formula; space group; system; functional; remark; result
cubic Y3Ga3V2O12; Ia-3d; -; HSE06 hybrid DFT; -; theoretical band-gap energy 3.15 eV
tetragonal potassium aluminate; I-42d; -; r2SCAN meta-GGA; -; "density 2.84 g cm⁻³; E_coh 5.34 eV/atom"
rhombohedral Ba2Ni9B6; R-3c; -; r2SCAN meta-GGA; -; net magnetic moment μ 0.00 μB/atom
tetragonal Co4Al2CAs; P4mm; -; r2SCAN meta-GGA; -; bulk modulus 175 GPa
cubic PbMg8Hf7F48; Fm-3m; -; r2SCAN meta-GGA; -; average volume per atom 15.7 Å³ per atom
orthorhombic MgBeTe2; Pna21; -; G₀W₀@r²SCAN (with r²SCAN's spin-orbit coupling added); -; "theoretical smallest direct gap from G0W0 with spin-orbit coupling 3.73 eV; theoretical direct QP gap minus fundamental QP gap (G_0W_0, SOC included) 0.00 eV"
trigonal Fe4NiSi3; P-31m; -; r2SCAN meta-GGA; the magnetic order is undecided; net magnetic moment μ 0.00 μB/atom
Ag7ZnGa7RhTe4S12; P1; -; r2SCAN meta-GGA; the magnetic order is undecided; "max. atomic moment 0.60 Bohr magnetons; magnetisation μ0M 0.00 T; energetic preference for ferromagnetism over the lowest-lying alternative ordering -1 meV per magnetic atom"
RhCuAl2; Fm-3m; (111) surface; r²SCAN+rVV10; -; work function Φ 4.40 eV
Fe2ReIn; Cmcm; -; r2SCAN meta-GGA; -; average volume per atom 16.1 Å³ per atom
tetragonal silicon disulfide; P42/nmc; -; HSE06 hybrid DFT; -; theoretical band-gap energy 2.65 eV
trigonal ZnMnN2; P3m1; compare: mixture; PBEsol against the same mixture relaxed again; -; energy above the competing phase assemblage at the GGA-PBEsol level 19 meV per atom